DFT results

r²SCAN+rVV10//rev-vdW-DF2 run on reaction Ru(EtCp)2* → Ru(EtCp)* + (EtCp)* on Ru(10-15) (remark: the same calculation in rev-vdW-DF2 missed its lab check) finished: energy barrier for the surface reaction from the adsorbed initial state = 0.08 eV, transition-state energy relative to the gas-phase reactant = -3.56 eV
rev-vdW-DF2 run on the reaction CHCHC* → CCHC* + H* on Rh(111) precovered with 4.0 N per nm², 1.01 nm² cell (remark: this method missed its lab check on clean surfaces' barriers; the layer rearranges into a higher form than its reference, and a lower one may exist) finished: energy barrier for the surface reaction from the adsorbed initial state = 0.90 eV, reverse activation barrier from the separately adsorbed products = 0.37 eV, coverage-induced shift of the transition-state energy from its clean-surface value, both relative to the gas phase = 0.54 eV
RPBE//rev-vdW-DF2 run on SiHOH* → SiOH* + H* on Mo(321) finished: energy barrier for the surface reaction from the adsorbed initial state = 0.01 eV
rev-vdW-DF2 run on decomposition of surface-bound CCHCHCHCHC to 2 surface-bound CHCHC fragments on the Ir(111) facet (remark: this method missed its lab check) finished: energy barrier for the surface reaction from the adsorbed initial state = 1.60 eV